DFT results

Q: What does PBE give for a silicon-for-phosphorus substitution (SiP) in HgSrPBr (Pmm2) (on 1 of 8 sublattice sites) (remark: doubtful: the moment doesn't fit the electron count, so bands are partly filled on this k-mesh)?
A: The total spin moment ms of the cell is 0.705 μB and the largest local magnetic moment (spin contribution) is 0.081 μB.

Task: estimate the PBE result for a copper-for-lead substitution (CuPb) in nadorite (PbSbO2Cl) (on 1 of 6 sublattice sites).
Answer: total spin moment ms of the cell 1 μB and largest local magnetic moment (spin contribution) 0.576 μB

Q: What does LDA+U give for a fluorine-for-oxygen substitution (FO) (next to 1 Fe and 2 Sb) in FeSbO4 (Cmmm) (on 1 of 16 sublattice sites) (remark: doubtful)?
A: The total spin moment ms of the cell is 0.132 μB and the largest local magnetic moment (spin contribution) is 4.099 μB.

Q: What does LDA give for a neutral gallium vacancy (VGa) (site 2 of 3) in ordered Ga0.5Al0.5N (Cm) (calculated in a cell of 36 atoms)?
A: The total spin moment ms of the cell is 2.998 μB and the largest local magnetic moment (spin contribution) is 0.225 μB.

Task: estimate the PBEsol result for a tantalum-for-titanium substitution (TaTi) (site 2 of 2) in Ti2Si3C5 (P3m1) (on 1 of 6 sublattice sites).
Answer: total spin moment ms of the cell 1 μB and largest local magnetic moment (spin contribution) 0.149 μB

Task: estimate the r2SCAN result for a carbon-for-nitrogen substitution (CN) in spinel Ge3N4 (6.25% C doping).
Answer: total spin moment ms of the cell 0.946 μB and largest local magnetic moment (spin contribution) 0.260 μB

Task: estimate the PBE result for an arsenic-for-sulfur substitution (AsS) (next to 3 Hf) in ordered Hf0.5Zr0.5S2 (P-3m1) (biaxial ε∥ = +1.5% on (0001), doping level 1/16) (remark: doubtful).
Answer: total spin moment ms of the cell 0.302 μB and largest local magnetic moment (spin contribution) 0.162 μB

Task: estimate the r2SCAN result for Pb substituting for In (site 3 of 3) in ScIn3O6 (R3) (1 in 12).
Answer: total spin moment ms of the cell 1.001 μB and largest local magnetic moment (spin contribution) 0.238 μB

Task: estimate the r2SCAN result for a cadmium-for-indium substitution (CdIn) (site 4 of 4) in a sheet of ordered InSe0.75S0.25 (12.5% Cd doping).
Answer: total spin moment ms of the cell 1 μB and largest local magnetic moment (spin contribution) 0.130 μB

Q: What does WC give for F substituting for O (1-fold site) in PbTi2SnO6 (P4mm) (16.7% F)?
A: The total spin moment ms of the cell is 0.921 μB and the largest local magnetic moment (spin contribution) is 0.550 μB.

Q: What does revTPSS give for Sb substituting for Se (site 1 of 2) in LiGaSe2 (Pna21) (1 in 16)?
A: The total spin moment ms of the cell is 1 μB and the largest local magnetic moment (spin contribution) is 0.308 μB.

Task: estimate the BLYP result for Al substituting for Si in HfSiO4 (F-43m) (1 in 4).
Answer: total spin moment ms of the cell 1 μB and largest local magnetic moment (spin contribution) 0.122 μB

Q: What does HSE06 give for a chlorine-for-selenium substitution (ClSe) (3-fold site) in Co3Cu3S4Se2 (P3m1) (16.7% Cl doping) (remark: doubtful)?
A: The total spin moment ms of the cell is 14.65 μB.

Task: estimate the AM05 result for a copper-for-nickel substitution (CuNi) in Ruddlesden–Popper NiK2F4 (on 1 of 4 sublattice sites).
Answer: total spin moment ms of the cell 1 μB and largest local magnetic moment (spin contribution) 1.506 μB

Task: estimate the HSE06 result for a nitrogen-for-selenium substitution (NSe) in NiCrSe2 (P-3m1) (on 1 of 18 sublattice sites).
Answer: total spin moment ms of the cell 17 μB and largest local magnetic moment (spin contribution) 3.114 μB

Q: What does PBEsol give for a neutral Ga vacancy (next to 4 P) in Ga5P2As2Sb (Cm) (30-atom cell) (remark: doubtful: the moment doesn't fit the electron count, so bands are partly filled on this k-mesh)?
A: The total spin moment ms of the cell is 1.251 μB and the largest local magnetic moment (spin contribution) is 0.114 μB.

Q: What does PBEsol give for a nitrogen-for-oxygen substitution (NO) in rutile SnO2 (25% N-doped, under +3% (001) epitaxial strain)?
A: The total spin moment ms of the cell is 1 μB and the largest local magnetic moment (spin contribution) is 0.309 μB.

Q: What does PBE+D3(BJ) give for a neutral nitrogen vacancy (VN) (site 1 of 4) in alpha-Si3N4 (calculated in a cell of 28 atoms)?
A: The total spin moment ms of the cell is 1 μB and the largest local magnetic moment (spin contribution) is 0.206 μB.

Q: What does r2SCAN give for an arsenic-for-selenium substitution (AsSe) (next to 1 Mg and 3 Zn) in ordered Mg0.5Zn0.5Se (P3m1) (on 1 of 18 sublattice sites)?
A: The total spin moment ms of the cell is 1 μB and the largest local magnetic moment (spin contribution) is 0.200 μB.

Task: estimate the PBE+D3(BJ) result for an antimony-for-selenium substitution (SbSe) (site 1 of 3) in GaIn3TeSe3 (P3m1) (on 1 of 12 sublattice sites) (remark: doubtful: the moment doesn't fit the electron count, so bands are partly filled on this k-mesh).
Answer: total spin moment ms of the cell 0.557 μB and largest local magnetic moment (spin contribution) 0.061 μB

Task: estimate the PBE result for Mo substituting for Nb in ferroelectric LiNbO3 (R3c) (1 in 8).
Answer: total spin moment ms of the cell 1 μB and largest local magnetic moment (spin contribution) 0.578 μB

Q: What does HSE03 give for a neutral silicon vacancy (VSi) (site 9 of 11) in GeSi11 (Cm) (calculated in a cell of 36 atoms) (remark: doubtful)?
A: The total spin moment ms of the cell is 2 μB.

Q: What does LDA give for a selenium-for-bromine substitution (SeBr) in ordered AgBr0.5I0.5 (R3m) (on 1 of 7 sublattice sites) (remark: doubtful: the moment doesn't fit the electron count, so bands are partly filled on this k-mesh)?
A: The total spin moment ms of the cell is 0.763 μB and the largest local magnetic moment (spin contribution) is 0.207 μB.

Task: estimate the PBE result for a niobium-for-tungsten substitution (NbW) in a sheet of WCu2P2Cl2 (on 1 of 4 sublattice sites).
Answer: total spin moment ms of the cell 1 μB and largest local magnetic moment (spin contribution) 0.387 μB